DFT-PBEsol predicts that a vacancy–Bi defect pair (Vac_Si–Bi_Si) in 4H-carborundum (at the global minimum of its migration energy profile) (remark: a rival form or path lies close; not checked against measurements) has an Ω_rel for q = -2 with EF at the valence-band maximum of 4.6 Å^3 and a relaxation volume for q = -2, EF at the CBM of 4.3 Å^3.

DD-r²SCAN gives Mn at the Hf position in m-hafnium(IV) oxide (global-minimum configuration found for each charge state) (remark: not checked against measurements) an Ω_rel for q = -1 with EF at the valence-band maximum of 0.4 Å^3 and a relaxation volume for q = -1, EF at the CBM of -0.8 Å^3.